When AgBaPdSr in No. 38 (biaxial ε$_{∥}$ = -1%, (001) plane) is calculated with vdW-DF-cx, the volume is 29.6 Å³ per atom.